DFT results

1. tetragonal F<sub>8</sub>LaLi<sub>5</sub> (space group I-4m2): r2SCAN+SOC volume 11 Å³ per atom